Q: What does GGA-PBEsol give for Ag3Pt in #221?
A: The calculated VBM–CBM gap is 0.00 eV.

Q: What does DFT-LDA give for the As_{Te} defect (next to 3 Ti) in MoTe4Ti in #187 (substituted fraction x = 1/16)?
A: The DOS within ~0.4 eV of EF is 0.429 states/eV per atom.

Q: What does PW91 give for AgBa2F6Li in #225?
A: The effective mass of electrons is 0.51 m0.

Q: What does GGA-PBEsol give for Cd3F2Cl4 in I4/mmm?
A: The total (electronic + ionic) dielectric constant is 13.2.

Q: What does rSCAN give for Sr3Zn6Sb2As4 in C2/m (remark: doubtful: it includes the strain energy of another functional's geometry)?
A: The ΔE_mix vs. P-3m1 SrZn2Sb2 and P-3m1 SrZn2As2 is 13.02 meV per atom.

Q: What does DFT-LDA give for Si4Sn3Ge in P-43m?
A: The DOS within ~0.4 eV of EF is 0.032 states/eV per atom.

Q: What does PET-OMat-S (machine-learned potential) give for the V_{P}[0] defect in AsGePZn in #160 (28-atom simulation cell, with respect to the elemental phases)?
A: The formation enthalpy is 1.23 eV.

Task: estimate the rigid-ion Morse (force field) result for Zr2SnGeO8 in Immm.
Answer: shear modulus (VRH average) 121.0 GPa, VRH-averaged elastic modulus E 312.8 GPa, Γ-point frequency of the computational cell's topmost phonon branch 943.6 cm⁻¹, ν_VRH 0.292, aggregate compressional wave velocity VP 8.340 km s⁻¹ and transverse wave speed cT in a polycrystalline solid 4.521 km s⁻¹

Q: What does GGA-PBE give for ordered Zr0.5Ti0.5Si(010) in #26 (film thickness 15.4 Å) (remark: doubtful: it includes the strain energy of another functional's geometry)?
A: The surface energy per unit area is 2.25 J/m².

Task: estimate the GGA-PBEsol result for SSeTeZn3(11-20) in #156 (film thickness 6.1 Å).
Answer: ionization energy 5.65 eV

Q: What does GGA-PBE give for chalcopyrite CuSe2Tl(110) (film thickness 4.1 Å) (remark: doubtful: it includes the strain energy of another functional's geometry)?
A: The surface energy per unit area is 0.31 J/m².

Task: estimate the DFT-LDA result for a neutral Ge vacancy in Pt6Ge2Si in P31m (27-atom cell).
Answer: DOS within ~0.4 eV of EF 0.386 states/eV per atom

Q: What does MACE-MPA-0 (machine-learned potential) give for HfNTi(010) in #65 (film thickness 11.2 Å)?
A: The surface energy per unit area is 2.34 J/m².

Task: estimate the BLYP result for N substituting for O (next to 4 Y) in LaYO3 in P-3m1 (5.56% N).
Answer: calculated largest spacing between adjacent energy levels near the Fermi level 3.348 eV and calculated occupied-unoccupied gap 0.397 eV

Task: estimate the DFT-LDA result for a nanosheet of ε-InSe (2L).
Answer: ionization energy 5.85 eV

Task: estimate the r²SCAN result for C2LiMo in #166.
Answer: unit-cell edge length a 3.090 angstrom, c-axis length 15.32 angstrom, ρ 4.990 g/cm³, average nearest-neighbor distance 2.151 angstrom and minimum interatomic distance 2.103 angstrom

Task: estimate the r²SCAN+SOC result for HfNbSi8W4Zr2 in #6.
Answer: calculated VBM–CBM gap 0.00 eV

Q: What does HSE give for IMgPZn(11-20) in #156 (film thickness 4.3 Å)?
A: The ionization energy is 6.07 eV.

Q: What does GGA-PBEsol give for the I_{Cl} defect in a sheet of ClNZr (substituted fraction x = 1/8)?
A: The unit-cell edge length a is 3.601 angstrom, the thickness t measured between outermost atomic centres is 6.638 angstrom, the average distance from the dopant site to its 6 nearest neighbors is 3.237 angstrom and the relative change in area per atom is 0.566 %.

Q: What does revPBE give for a nanosheet of Ga3SeTe2 (remark: doubtful)?
A: The electron affinity χ is 3.66 eV.

Task: estimate the WC result for NiSi in #59.
Answer: DOS within ~0.2 eV of EF 0.290 states/eV per atom and average electron speed at the Fermi level 5.686 10⁵ m/s

Task: estimate the RPBE result for the Co_{Cu} defect (8-fold site) in BaCu3Ga4 in #123 (16.7% Co substitution).
Answer: DOS within ~0.4 eV of EF 0.521 states/eV per atom

Q: What does GGA-PBEsol give for marcasite-type As2Ru(100) in #58 (film thickness 13.6 Å)?
A: The average nearest-neighbor distance is 2.404 angstrom, the separation of the film's two opposite outermost atomic planes is 12.72 angstrom and the minimum interatomic distance is 2.356 angstrom.

Task: estimate the PET-OMAD-S (machine-learned potential) result for As9Ba7Ga4 in #59.
Answer: E_f -0.90 eV/atom

Q: What does HSE06@PBE give for a (11-20) film of GaAlN2 (about 8 Å thick)?
A: The ionization energy is 6.59 eV.

Q: What does RPBE give for Cl substituting for O (site 2 of 2) in GaAlO3 in R3 (1 in 24) (remark: doubtful: it includes the strain energy of another functional's geometry)?
A: The substitutional energy is 5.14 eV.

Task: estimate the PET-OMAD-S (machine-learned potential) result for the V_{Cu}[0] defect (site 2 of 2) in BaCu3O4 in #65 (32-atom simulation cell, with respect to the elemental phases).
Answer: formation enthalpy 1.08 eV

Task: estimate the r²SCAN result for a neutral Te vacancy (site 2 of 5) in Mg2Cd3Te5 in Cm (30-atom cell, from the pure elements).
Answer: formation enthalpy 3.60 eV

Q: What does optB88-vdW give for TaNbMo2As8 in P1 (remark: doubtful: it includes the strain energy of another functional's geometry)?
A: The ΔE_mix vs. Cm NbMoAs4 and Cm TaMoAs4 is -0.131 meV per atom.

Q: What does GGA-PBE give for AgIrRu2(110) in #47 (film thickness 8.9 Å)?
A: The electron work function is 4.98 eV.

Task: estimate the GGA-PBE result for HfZrGe2O8 in I-4 (remark: doubtful: it includes the strain energy of another functional's geometry).
Answer: E_f -2.54 eV/atom

Task: estimate the rSCAN result for the (010) surface of Al2GaP2As in Imm2 (17.6 Å film).
Answer: ionization energy 5.62 eV